compound & symmetry & theory & result \\
\hline
FeIr$_2$Cu & C2/m & r²SCAN & mean atoms-in-molecules (AIM) charge on Fe 0.74 e; mean atoms-in-molecules (AIM) charge on Ir -0.47 e; mean atoms-in-molecules (AIM) charge on Cu 0.20 e \\
C$_{11}$H$_{18}$N$_8$O$_3$ & Pmn2$_1$ & r2SCAN+rVV10 & mean atoms-in-molecules (AIM) charge on C 0.92 e; mean atoms-in-molecules (AIM) charge on H 0.23 e; mean atoms-in-molecules (AIM) charge on O -1.23 e; mean atoms-in-molecules (AIM) charge on N -1.33 e \\
Zn$_3$InGaO$_6$ & R3m & r²SCAN & mean atoms-in-molecules (AIM) charge on Zn 1.30 e; mean atoms-in-molecules (AIM) charge on In 1.95 e; mean atoms-in-molecules (AIM) charge on Ga 1.97 e; mean atoms-in-molecules (AIM) charge on O -1.30 e \\
Ti$_8$C$_3$O$_3$N & R$\bar{3}$m & r²SCAN & mean atoms-in-molecules (AIM) charge on Ti 1.57 e; mean atoms-in-molecules (AIM) charge on C -2.10 e; mean atoms-in-molecules (AIM) charge on O -1.48 e; mean atoms-in-molecules (AIM) charge on N -1.81 e \\
Ti3Au4Al & I4/mmm & r²SCAN & mean atoms-in-molecules (AIM) charge on Ti 1.45 e; mean atoms-in-molecules (AIM) charge on Au -1.52 e; mean atoms-in-molecules (AIM) charge on Al 1.70 e \\
C$_{16}$H$_{19}$IO$_3$S & P$\bar{1}$ & r2SCAN+rVV10 & mean atoms-in-molecules (AIM) charge on C 0.03 e; mean atoms-in-molecules (AIM) charge on H 0.03 e; mean atoms-in-molecules (AIM) charge on O -1.30 e; mean atoms-in-molecules (AIM) charge on S 2.63 e; mean atoms-in-molecules (AIM) charge on I 0.12 e \\
RbLiAmO3 & Cmcm & r²SCAN & mean atoms-in-molecules (AIM) charge on Rb 0.84 e; mean atoms-in-molecules (AIM) charge on Li 0.87 e; mean atoms-in-molecules (AIM) charge on Am 2.20 e; mean atoms-in-molecules (AIM) charge on O -1.30 e \\
ZrIn2 & I41/amd & r²SCAN & mean atoms-in-molecules (AIM) charge on Zr 1.10 e; mean atoms-in-molecules (AIM) charge on In -0.55 e \\
Rb2InTiI6 & P-1 & r2SCAN+U+rVV10 & mean atoms-in-molecules (AIM) charge on Rb 0.86 e; mean atoms-in-molecules (AIM) charge on In 0.67 e; mean atoms-in-molecules (AIM) charge on Ti 1.64 e; mean atoms-in-molecules (AIM) charge on I -0.67 e \\
HfZrPt$_4$Al$_2$ & P$\bar{6}$m2 & r²SCAN & mean atoms-in-molecules (AIM) charge on Hf 1.96 e; mean atoms-in-molecules (AIM) charge on Zr 1.90 e; mean atoms-in-molecules (AIM) charge on Pt -1.98 e; mean atoms-in-molecules (AIM) charge on Al 2.02 e \\
Cs2YPaS4 & P2/m & r2SCAN+rVV10 & mean atoms-in-molecules (AIM) charge on Cs 0.75 e; mean atoms-in-molecules (AIM) charge on Y 1.99 e; mean atoms-in-molecules (AIM) charge on Pa 2.06 e; mean atoms-in-molecules (AIM) charge on S -1.39 e \\
La$_6$PtAg & I4/mmm & r²SCAN & mean atoms-in-molecules (AIM) charge on La 0.54 e; mean atoms-in-molecules (AIM) charge on Pt -1.98 e; mean atoms-in-molecules (AIM) charge on Ag -1.28 e \\
Ce2Ni7 & P63/mmc & r²SCAN & mean atoms-in-molecules (AIM) charge on Ce 1.28 e; mean atoms-in-molecules (AIM) charge on Ni -0.36 e \\
MgV$_4$O$_4$(PO$_4$)$_4$ & P$\bar{1}$ & r2SCAN+U & mean atoms-in-molecules (AIM) charge on Mg 1.77 e; mean atoms-in-molecules (AIM) charge on V 2.37 e; mean atoms-in-molecules (AIM) charge on P 3.90 e; mean atoms-in-molecules (AIM) charge on O -1.34 e \\
Ca$_3$Cu$_2$In$_3$ & C2/m & r²SCAN & mean atoms-in-molecules (AIM) charge on Ca 1.34 e; mean atoms-in-molecules (AIM) charge on Cu -0.72 e; mean atoms-in-molecules (AIM) charge on In -0.86 e \\
Ti$_2$Si & Pnma & r²SCAN & mean atoms-in-molecules (AIM) charge on Ti 0.94 e; mean atoms-in-molecules (AIM) charge on Si -1.87 e \\
C$_{16}$H$_{20}$Mo$_6$N$_6$O$_{22}$Zn & P$\bar{1}$ & r2SCAN+rVV10 & mean atoms-in-molecules (AIM) charge on Zn 1.44 e; mean atoms-in-molecules (AIM) charge on Mo 2.78 e; mean atoms-in-molecules (AIM) charge on C 0.25 e; mean atoms-in-molecules (AIM) charge on O -1.03 e; mean atoms-in-molecules (AIM) charge on N -0.97 e; mean atoms-in-molecules (AIM) charge on H 0.31 e \\
Cs$_{3}$F$_{6}$Ru & No. 12 & r²SCAN & mean atoms-in-molecules (AIM) charge on Cs 0.92 e; mean atoms-in-molecules (AIM) charge on Ru 1.78 e; mean atoms-in-molecules (AIM) charge on F -0.76 e \\
Ag$_3$TeF$_7$ & Cmc2$_1$ & r²SCAN & mean atoms-in-molecules (AIM) charge on Ag 0.79 e; mean atoms-in-molecules (AIM) charge on Te 2.74 e; mean atoms-in-molecules (AIM) charge on F -0.73 e \\
BaPb5S6 & C2/m & r2SCAN+rVV10 & mean atoms-in-molecules (AIM) charge on Ba 1.45 e; mean atoms-in-molecules (AIM) charge on Pb 1.05 e; mean atoms-in-molecules (AIM) charge on S -1.11 e \\
potassium copper phosphate (KCuPO$_4$) & Pbca & r2SCAN+U & mean atoms-in-molecules (AIM) charge on K 0.89 e; mean atoms-in-molecules (AIM) charge on Cu 1.25 e; mean atoms-in-molecules (AIM) charge on P 3.85 e; mean atoms-in-molecules (AIM) charge on O -1.50 e \\
copper germanium telluride (Cu$_2$GeTe$_3$) & Fdd2 & r2SCAN+rVV10 & mean atoms-in-molecules (AIM) charge on Cu 0.19 e; mean atoms-in-molecules (AIM) charge on Ge 0.40 e; mean atoms-in-molecules (AIM) charge on Te -0.26 e \\
Zr$_2$IrPd & Amm2 & r²SCAN & mean atoms-in-molecules (AIM) charge on Zr 1.66 e; mean atoms-in-molecules (AIM) charge on Ir -1.90 e; mean atoms-in-molecules (AIM) charge on Pd -1.43 e \\
K2RaSnPo4 & I-42m & r2SCAN+rVV10 & mean atoms-in-molecules (AIM) charge on K 0.78 e; mean atoms-in-molecules (AIM) charge on Ra 1.40 e; mean atoms-in-molecules (AIM) charge on Sn 0.53 e; mean atoms-in-molecules (AIM) charge on Po -0.87 e \\